1. Ti2AlC (space group P63/mmc), interstitial Ar, under 1 bar of Ar, if no compound forms: r2SCAN meta-GGA (remark: not checked against measurements) log10 of the argon solubility (atoms per host atom) at 100 °C -86.3, log10 of the argon solubility (atoms per host atom) at 400 °C -51.2, log10 of the argon solubility (atoms per host atom) at 800 °C -34.8
2. dititanium nitride (space group #136), interstitial Ar, in equilibrium with argon at 1 bar, assuming no compound precipitates: PBEsol on rescaled r2SCAN geometries (remark: not checked against measurements) log10 of the argon solubility (atoms per host atom) at 100 °C -110.7, log10 of the argon solubility (atoms per host atom) at 400 °C -64.4, log10 of the argon solubility (atoms per host atom) at 800 °C -42.9